amorphous Hf29Si2.7Lu2O66.3 by r²SCAN with HSE06's shift (remark: a learned potential made the glass) -> calculated Tauc band gap 5.50 eV, optical constant n at 633 nm 2.038
amorphous Si27.6La5.2Mg2.1O65.1 by r²SCAN (remark: a learned potential made the glass) -> calculated E_gap (incl. tail states) 4.49 eV
amorphous cobalt-iron-niobium-boron (61 at.% Co, 20 at.% Fe, 13 at.% Nb and 6 at.% B) by r²SCAN (remark: a learned potential made the glass) -> mass density (ρ) 8.486 g/cc, average coordination number 12.4, mean bond distance 2.559 Å, energy of formation ΔE_f 0.0502 eV per atom
amorphous In57Ge26Sn17 oxide by r²SCAN (remark: a learned potential made the glass) -> static k value 13.6